Computed values

| Crystal | Case | Method | Remark | Result |
|---|---|---|---|---|
| α-cristobalite SiO2(101) with 4.9 single silanols per nm² | etch step (*O)3SiBr + HF(g) + H2O(g) → (*O)2SiBrF + *OH + H2O(g) (HF breaking the Si-O back bond, with H2O as the proton's relay), 1.63 nm² cell | transition-state theory on HSE06-D3(BJ)//r²SCAN+rVV10 with a ωB97M-V cluster correction | r2SCAN+rVV10 missed its lab check on barriers; the products lie above the transition state | base-10 logarithm of the first-order rate constant in s⁻¹ for reaction of the adsorbed reactant at 25 °C -12.7; base-10 logarithm of the first-order rate constant in s⁻¹ for reaction of the adsorbed reactant at 250 °C -2.0; base-10 logarithm of the first-order rate constant in s⁻¹ for reaction of the adsorbed reactant at 600 °C 3.6 |
| clean (110) face of GaAs | reaction Mg (adatom) + Ga (top layer) → Mg (top layer) + Ga (adatom) (an adatom's exchange into the top layer), 1.35 nm² cell | transition-state theory on r²SCAN+rVV10 | not checked against measurements | lg(k/s⁻¹) at 400 °C 4.5; lg(k/s⁻¹) at 550 °C 6.1; lg(k/s⁻¹) at 700 °C 7.2 |
| otherwise clean Ge(001)-2×1 | reaction SiH2Cl* → SiH2* + Cl* (decomposition of an adsorbed fragment; the group's Cl moves to a surface Ge atom that is three or more bonds from its site, and its Si atom bonds to a surface Ge atom that is two bonds from its site) at the two atoms of one dimer (Ge-SiH2Cl and Ge-Cl), 2.56 nm² cell | transition-state theory on r²SCAN+rVV10 | this method missed its lab check on barriers; a higher saddle may lie on the way; a state with two lone dangling bonds may have a lower, spin-polarized form; other bonds change too | lg(k/s⁻¹) at 300 °C 0.6; lg(k/s⁻¹) at 400 °C 2.4; lg(k/s⁻¹) at 500 °C 3.7 |
| amorphous InGaZnO4 surface bearing 6.9 OH groups per nm² | reaction O-AlMeCl* + H2O → O-AlCl(OH)* + CH4 (co-reactant's ligand exchange; following O-H* + AlMe2Cl → O-AlMeCl* + CH4; the grafted Al is bonded to one O and one OH of the surface), 1.16 nm² cell | transition-state theory on HSE06-D3(BJ)//r²SCAN+rVV10 | r2SCAN+rVV10 missed its lab check on barriers; a higher saddle may lie on the way; one patch of a glass that a learned potential made; other bonds change too; the barrier may be largely the molecule's release from another site | log₁₀ of the first-order rate constant for reaction from the adsorbed state, in s⁻¹, at 300 °C 1.8; log₁₀ of the first-order rate constant for reaction from the adsorbed state, in s⁻¹, at 400 °C 3.4 |
| Si(110) with a single hydrogen atom chemisorbed on each first-layer silicon atom | etch step (*Si)(*SiH)2SiH + H2O(g) + H2O(g) → (*Si)(*SiH)2Si(OH) + H2(g) + H2O(g) (H2O replacing H, with a second H2O as the proton's relay), 1.25 nm² cell | transition-state theory on HSE06-D3(BJ)//r²SCAN+rVV10 with a ωB97M-V cluster correction | r2SCAN+rVV10 missed its lab check on barriers | base-10 logarithm of the first-order rate constant in s⁻¹ for reaction of the adsorbed reactant at 25 °C -16.5; base-10 logarithm of the first-order rate constant in s⁻¹ for reaction of the adsorbed reactant at 250 °C -5.7; base-10 logarithm of the first-order rate constant in s⁻¹ for reaction of the adsorbed reactant at 600 °C 0.0 |
| otherwise clean (001) surface of GaAs in the β2(2×4) structure | reaction PH2* → PH* + H* (decomposition of an adsorbed fragment; the group's H moves to a surface As atom that is three or more bonds from its site, and its P atom bonds to a surface Ga atom that is two bonds from its site) at a threefold atom at the trench's edge and the dimer atom that it bears (Ga-PH2 and As-H), 2.55 nm² cell | transition-state theory on rev-vdW-DF2//r²SCAN+rVV10 | r2SCAN+rVV10 missed its lab check on barriers | lg(k/s⁻¹) at 400 °C 4.7; lg(k/s⁻¹) at 550 °C 5.9; lg(k/s⁻¹) at 700 °C 6.8 |
| hydrogen-covered Si0.75Ge0.25 (001) surface with 2×1 periodicity, apart from the reaction site | reaction Si2H6(g) → SiH3* + SiH3* (dissociative adsorption) at the two atoms of one dimer (bare Si and bare Si), 2.41 nm² cell | transition-state theory on HSE06-D3(BJ)//r²SCAN+rVV10 with a CCSD(T) cluster correction | r2SCAN+rVV10 missed its lab check on barriers; one random arrangement of the alloy | log₁₀ of the first-order rate constant for reaction from the adsorbed state, in s⁻¹, at 800 °C 10.0; log₁₀ of the first-order rate constant for reaction from the adsorbed state, in s⁻¹, at 1000 °C 10.4 |
| hydroxylated α-Al2O3(0001) surface (15.3 bridging OH nm⁻²) | reaction O-H* + HfI4 → O-HfI3* + HI (first ligand exchange), 1.37 nm² cell | transition-state theory on rev-vdW-DF2//r²SCAN+rVV10 | r2SCAN+rVV10 missed its lab check on barriers; a lower path may exist; a more strongly bound state lies off this path | log₁₀ of the first-order rate constant for reaction from the adsorbed state, in s⁻¹, at 100 °C 1.7; log₁₀ of the first-order rate constant for reaction from the adsorbed state, in s⁻¹, at 200 °C 4.2; log₁₀ of the first-order rate constant for reaction from the adsorbed state, in s⁻¹, at 300 °C 5.9; log₁₀ of the first-order rate constant for reaction from the adsorbed state, in s⁻¹, at 400 °C 7.0 |